With r2SCAN+rVV10, we obtain for the reaction O-H* + Ga2Cl6 → O-Ga2Cl5* + HCl (first ligand exchange) on (0001)-oriented α-Al₂O₃ with a hydroxylated surface, 15.3 bridge-bonded OH per nm² (surface supercell of 1.37 nm²) (remark: other bonds change too) a change in the reaction energy on including ZPE, for separated reactants going to separated products of -0.15 eV.